| formula | space group | method | computed least direct gap [eV] |
|---|---|---|---|
| hexagonal lanthanum magnesium aluminum sulfide La3MgAlS7 | No. 173 | DFT-r2SCAN | 3.03 |